Simulation summary

Mg4CuO5 (space group I4/mmm), Sb substituting for Cu, 1 in 5 | r²SCAN+D3(BJ) | D(E) averaged from about 0.4 eV below to about 0.4 eV above E_F 0.076 states/eV per atom | spin polarization P close to the Fermi level -70.77 % | net spin magnetization integrated over the cell 1 μ_B | highest spin magnetic moment among all atomic sites 0.195 μ_B